Simulation summary

Formula & Symmetry & Case & Method & Result \\
\hline
wurtzite gallium nitride & - & Ir_{Ga} defect, charge +1, spin 1/2, about Cs symmetry, nucleus: Ga with 4 N at 1.94 to 1.98 Å, 3.26 Å from the atom with the most spin, mean of 2 alike & r²SCAN on HSE06 geometries & ⁶⁹Ga nuclear quadrupole coupling eQV_zz/h 10.9 MHz; atomic spin population (Voronoi partitioning) 0.006 electrons \\
β-Ga2O3 & C2/m & Ir on Ga's site, charge +1, spin 1/2, on the Ga site with 6 O at a mean 2.00 Å, about Cs symmetry, nucleus: Ga with 4 O at 1.82 to 1.91 Å, 3.36 Å from the atom with the most spin & PBEsol on HSE06 geometries & ⁶⁹Ga nuclear quadrupole coupling eQV_zz/h 21.1 MHz; atomic spin population (Voronoi partitioning) 0.006 electrons \\
HZO & Pc & (W_{Hf} + Ga_{Hf}) complex, polar orthorhombic phase, Hf and Zr in alternate (001) planes, charge 0, spin 1/2, about C1 symmetry, nucleus: Ga with 6 O at 1.93 to 2.25 Å, part of the defect, 3.71 Å from the atom with the most spin & HSE06 hybrid DFT & ⁶⁹Ga nuclear quadrupole coupling eQV_zz/h 9.52 MHz; η_Q 0.23; atomic spin population (Voronoi partitioning) 0.000 electrons \\